Computed values

An O atom (bonded to 2 In and 2 Zn; to 1 In and 2 Zn without the defect; 2.72 Å from the defect) at interstitial H (charge -1; as a hydroxyl; nearest metals Zn at 2.1 Å, Ga at 2.4 Å, In at 2.5 Å, Zn at 2.6 Å and Zn at 2.7 Å) in amorphous InGaZnO4 was studied in LAK on r2SCAN geometries (remark: such values missed their lab check; a learned potential made the glass; metals trap two of the electrons, and in HSE06 such forms are almost never as stable as charge +1; includes a lasting rearrangement of the glass), where its ¹⁷O QCC (C_Q) equals 2.49 MHz.